Q: What does r²SCAN+rVV10 give for the (110) surface of NaAg2TaSeS3 (space group Pmn21)?
A: The γ$_{surf}$ is 0.30 J m-2.

Q: What does Boltzmann equation in r²SCAN+U give for MgMn(BO$_3$)$_2$ (space group R$\bar{3}$) (temperature: 300) (remark: without scattering by spins)?
A: The isotropically averaged lattice contribution to the thermal conductivity at 300 K (DFT+U, r2SCAN functional) is 23.0 W/(m·K), the r2SCAN+U BTE phonon thermal conductivity κ$_{ph}$ in the direction of poorest heat conduction at 300 K is 15.25 W/(m·K) and the ratio of κ$_{ph}$ along the most conductive direction to that along the least conductive (300 K, Boltzmann equation, r²SCAN+U) is 1.76.

Task: estimate the DFT-r2SCAN result for TiNbS$_3$ (space group R$\bar{3}$).
Answer: theoretical density 4.28 g/cm^3, energy above the convex hull of competing phases 138 meV per atom, energy of cohesion 5.38 eV per atom and density of states at the Fermi level 0.56 per eV per atom

Q: What does r²SCAN+rVV10 give for In$_4$SnTe$_4$ (space group I$\bar{4}$)?
A: The bulk modulus B$_0$ is 27 GPa.

Q: What does r²SCAN+rVV10 give for AcAs (space group Fm$\bar{3}$m)?
A: The atomic volume is 33.0 Å^3/atom.

Task: estimate the Meep, on r²SCAN result for SrCa$_6$Pd$_3$O$_{12}$ (space group C2) (gap: own, wavelength: 193, period: 100, width: 30, height: 150).
Answer: extinction ratio of the wire-grid polariser at a wavelength of 193 nm 9.7 dB and wire grid polarizer transmission (193 nm) 33 %

Task: estimate the DFT-HSE06 result for KAgTa$_2$Si$_4$O$_{14}$ (space group P2$_1$).
Answer: calculated direct band gap 5.31 eV and calculated band-gap energy (incl. SOC) 5.06 eV

Q: What does Boltzmann equation in PET-MAD, on a structure that the potential relaxed and DFT didn't give for Be$_2$TiSiN$_4$ (space group I$\bar{4}$2m) (temperature: 300, grain: 20)?
A: The relative coherence contribution to the lattice thermal conductivity at 300 K (BTE, machine-learned potential) is 0.44 %, the 4ph share of the total scattering rate of heat-carrying phonons at 300 K (phonon BTE with an ML potential) is 2.5 %, the cutoff MFP giving half of the total lattice thermal conductivity at 300 K by the BTE with a machine-learned force field is 82.2 nm, the κ$_L$ along a at 300 K (MLIP, BTE) is 56.49 W/(m·K), the MLIP-based phonon thermal conductivity in the b direction at 300 K from Boltzmann transport theory is 56.49 W/(m·K) and the lattice thermal conductivity along the c axis at 300 K (BTE, MLIP) is 38.88 W/(m·K).

Task: estimate the DFT-HSE06 result for Zn2NiTi3O9 (space group P-3).
Answer: calculated direct band gap 4.42 eV

Q: What does r²SCAN, quasi-harmonic to first order give for beta-trigermanium tetranitride?
A: The r2SCAN-calculated average linear thermal expansivity at T = 300 K is 1.6 10⁻⁶/K, the r²SCAN mean coefficient of linear thermal expansion (CLTE) between 300 and 1000 K is 3.0 10⁻⁶/K, the thermodynamic Gruneisen parameter γ$_{th}$ at T = 300 K from the r2SCAN meta-GGA is 0.43 and the thermal pressure coefficient αK_T at 300 K calculated with r²SCAN is 0.94 MPa/K.

Task: estimate the DFT-r2SCAN result for Hf$_2$Ta$_4$V$_7$ (space group R$\bar{3}$m) (remark: the magnetic order is undecided).
Answer: max. atomic moment 0.28 μB, J$_s$ 0.02 T, absolute spin polarisation at the Fermi level 0.00 % and energy of the lowest non-ferromagnetic order relative to the ferromagnetic state 3 meV per magnetic atom

Q: What does Boltzmann equation in r²SCAN give for SrB2C8 (space group Ima2) (temperature: 300)?
A: The average lattice thermal conductivity at 300 K from the Boltzmann transport equation with r2SCAN is 47.29 W/(m·K), the lowest directional κ$_L$ at 300 K (r2SCAN) is 5.41 W/(m·K), the κ$_L$,max/κ$_L$,min (r2SCAN, 300 K) is 14.4, the mean relative phonon linewidth at 300 K (r2SCAN) is 0.7 % and the Wigner coherence term as a fraction of the total lattice thermal conductivity at 300 K (r2SCAN, Boltzmann transport) is 3.22 %.

Task: estimate the DFT-r2SCAN result for V2MoC3 (space group P63/mmc).
Answer: bulk modulus B$_0$ 332 GPa

Task: estimate the r²SCAN+U, of the electrons alone, at long wavelengths result for vanadium dioxide fluoride (space group Cmm2).
Answer: Δn 0.838 and refractive index 2.021

Task: estimate the r²SCAN+rVV10 result for Ca$_2$ThN$_2$ (space group R$\bar{3}$m).
Answer: lowest principal plasma energy 1.69 eV, middle principal plasma frequency normalised by the highest 1, flat-surface solar absorptance 61 %, visible light transmission (VLT) at 10 nm film thickness 82 %, −ε$_1$/ε$_2$ at 1064 nm 0.87 and reflectance R at λ = 1064 nm 63 %

Q: What does DFT-r2SCAN give for Rb$_3$MoN$_3$(11$\bar{1}$) (space group C2/m)?
A: The ionisation energy is 2.09 eV.